DFT results

Q: What does scalar-relativistic CCSD(T) give for the yttrium–tin neutral-atom pair in isolation (zero of energy at infinitely separated atoms, lowest electronic state obtained) (remark: not checked against measurements)?
A: The interaction energy (0.4 Å apart) is 5427.7 eV, the interaction energy (0.45 Å apart) is 3852.6 eV, the interaction energy (0.5 Å apart) is 2832.6 eV, the interaction energy (0.6 Å apart) is 1639.5 eV, the interaction energy (0.7 Å apart) is 982.3 eV and the interaction energy (0.8 Å apart) is 588.5 eV.

Task: estimate the scalar-relativistic ωB97M-V result for an isolated pair of neutral B and Na atoms (lowest electronic state found, relative to the separate atoms) (remark: not checked against measurements).
Answer: interaction energy (2 Å apart) -0.172 eV and interaction energy (2.2 Å apart) -0.646 eV

Q: What does scalar-relativistic r2SCAN give for the xenon–rhenium neutral-atom pair in isolation (zero of energy at infinitely separated atoms, lowest electronic state obtained) (remark: not checked against measurements; lacks spin-orbit coupling, which matters here)?
A: The interaction energy (1.2 Å apart) is 141.5 eV, the interaction energy (1.3 Å apart) is 95.06 eV, the interaction energy (1.4 Å apart) is 64.06 eV, the interaction energy (1.5 Å apart) is 42.96 eV, the interaction energy (1.6 Å apart) is 28.98 eV and the interaction energy (1.8 Å apart) is 13.44 eV.

Task: estimate the scalar-relativistic LDA result for the selenium–lead neutral-atom pair in isolation (zero of energy at infinitely separated atoms, lowest electronic state obtained) (remark: not checked against measurements).
Answer: interaction energy (0.8 Å apart) 622.5 eV, interaction energy (0.9 Å apart) 381.2 eV and interaction energy (1 Å apart) 236.1 eV

Task: estimate the scalar-relativistic r2SCAN result for the argon–rhenium neutral-atom pair in isolation (zero of energy at infinitely separated atoms, lowest electronic state obtained) (remark: not checked against measurements).
Answer: interaction energy (0.3 Å apart) 7811.7 eV, interaction energy (0.35 Å apart) 5225.8 eV, interaction energy (0.4 Å apart) 3607.9 eV, interaction energy (0.45 Å apart) 2537.1 eV, interaction energy (0.5 Å apart) 1822.9 eV and interaction energy (0.6 Å apart) 1009.0 eV

Task: estimate the scalar-relativistic Hartree-Fock result for the titanium–selenium neutral-atom pair in isolation (zero of energy at infinitely separated atoms, lowest electronic state obtained) (remark: not checked against measurements).
Answer: interaction energy (0.6 Å apart) 718.7 eV, interaction energy (0.7 Å apart) 440.9 eV, interaction energy (0.8 Å apart) 284.3 eV, interaction energy (0.9 Å apart) 185.3 eV, interaction energy (1 Å apart) 119.4 eV and interaction energy (1.1 Å apart) 77.69 eV

Task: estimate the scalar-relativistic LDA result for an isolated pair of neutral Co and Hf atoms (lowest electronic state found, relative to the separate atoms) (remark: not checked against measurements).
Answer: interaction energy (0.3 Å apart) 10588.3 eV, interaction energy (0.35 Å apart) 7000.2 eV, interaction energy (0.4 Å apart) 4713.5 eV, interaction energy (0.45 Å apart) 3265.1 eV, interaction energy (0.5 Å apart) 2326.5 eV and interaction energy (0.6 Å apart) 1242.7 eV

Q: What does scalar-relativistic MP2 give for an isolated pair of neutral Tc and Pt atoms (lowest electronic state found, relative to the separate atoms) (remark: not checked against measurements; lacks spin-orbit coupling, which matters here; less sure, as one determinant describes the pair poorly)?
A: The interaction energy (1.1 Å apart) is 151.1 eV, the interaction energy (2 Å apart) is -2.543 eV and the interaction energy (2.2 Å apart) is -3.274 eV.

Q: What does scalar-relativistic LDA give for an isolated pair of neutral B and C atoms (lowest electronic state found, relative to the separate atoms) (remark: not checked against measurements)?
A: The interaction energy (0.6 Å apart) is 57.01 eV, the interaction energy (0.7 Å apart) is 34.39 eV, the interaction energy (0.8 Å apart) is 18.53 eV, the interaction energy (0.9 Å apart) is 8.115 eV, the interaction energy (1 Å apart) is 1.938 eV and the interaction energy (1.1 Å apart) is -1.757 eV.

Q: What does scalar-relativistic LDA give for the titanium–chromium neutral-atom pair in isolation (zero of energy at infinitely separated atoms, lowest electronic state obtained) (remark: not checked against measurements)?
A: The interaction energy (1.8 Å apart) is -3.877 eV.

Q: What does scalar-relativistic Hartree-Fock give for the argon–palladium neutral-atom pair in isolation (zero of energy at infinitely separated atoms, lowest electronic state obtained) (remark: not checked against measurements)?
A: The interaction energy (0.25 Å apart) is 8770.9 eV, the interaction energy (0.3 Å apart) is 5849.1 eV, the interaction energy (0.35 Å apart) is 4022.0 eV, the interaction energy (0.4 Å apart) is 2800.4 eV, the interaction energy (0.45 Å apart) is 2015.1 eV and the interaction energy (0.5 Å apart) is 1489.8 eV.

Task: estimate the scalar-relativistic CCSD(T) result for the magnesium–antimony neutral-atom pair in isolation (zero of energy at infinitely separated atoms, lowest electronic state obtained) (remark: not checked against measurements).
Answer: interaction energy (2 Å apart) 2.433 eV, interaction energy (2.2 Å apart) 0.753 eV and interaction energy (2.6 Å apart) -0.150 eV

Q: What does scalar-relativistic r2SCAN give for an isolated pair of neutral F and Br atoms (lowest electronic state found, relative to the separate atoms) (remark: not checked against measurements)?
A: The interaction energy (0.45 Å apart) is 878.4 eV, the interaction energy (0.5 Å apart) is 650.0 eV, the interaction energy (0.6 Å apart) is 377.3 eV, the interaction energy (0.7 Å apart) is 223.4 eV, the interaction energy (0.8 Å apart) is 129.2 eV and the interaction energy (0.9 Å apart) is 73.24 eV.

Task: estimate the scalar-relativistic PBE0 result for the titanium–molybdenum neutral-atom pair in isolation (zero of energy at infinitely separated atoms, lowest electronic state obtained) (remark: not checked against measurements).
Answer: interaction energy (2 Å apart) -1.703 eV

Q: What does scalar-relativistic ωB97M-V give for the hydrogen–vanadium neutral-atom pair in isolation (zero of energy at infinitely separated atoms, lowest electronic state obtained) (remark: not checked against measurements)?
A: The interaction energy (0.6 Å apart) is 37.07 eV, the interaction energy (0.7 Å apart) is 21.74 eV, the interaction energy (0.8 Å apart) is 13.06 eV, the interaction energy (0.9 Å apart) is 7.510 eV, the interaction energy (1 Å apart) is 3.852 eV and the interaction energy (1.1 Å apart) is 1.393 eV.

Q: What does scalar-relativistic CCSD(T) give for the carbon–indium neutral-atom pair in isolation (zero of energy at infinitely separated atoms, lowest electronic state obtained) (remark: not checked against measurements)?
A: The interaction energy (1 Å apart) is 48.43 eV, the interaction energy (1.1 Å apart) is 30.99 eV, the interaction energy (1.2 Å apart) is 19.59 eV, the interaction energy (1.3 Å apart) is 11.99 eV, the interaction energy (1.4 Å apart) is 6.857 eV and the interaction energy (1.5 Å apart) is 3.460 eV.